Calculated properties

formula; space group; lab value; theory; result
MnTaSi; P-62m; -; r²SCAN; "theoretical density 10.40 g/cc; signed distance to the hull of all other phases (positive above) 24 meV/atom; cohesive energy per atom 5.84 eV atom⁻¹; N(EF) 0.50 per eV per atom"
SiO2 (silica); I-4m2; "SiO2 (amorphous, fused quartz fiber): density 2.2 g/cm³; SiO2 (phase not stated): cohesive energy 6.4428 eV per atom (298 K)"; r²SCAN; "theoretical density 1.59 g/cc; signed distance to the hull of all other phases (positive above) 45 meV/atom; cohesive energy per atom 6.43 eV atom⁻¹"
V2MnO7; R-3; -; r²SCAN+U; "theoretical density 2.95 g/cc; signed distance to the hull of all other phases (positive above) 8 meV/atom"
Rb3BAs2; C2/c; density 3.334 g/cm³ (monoclinic, single crystal, X-ray density); GGA-PBE; "theoretical density 3.22 g/cc; signed distance to the hull of all other phases (positive above) -17 meV/atom; cohesive energy per atom 2.76 eV atom⁻¹"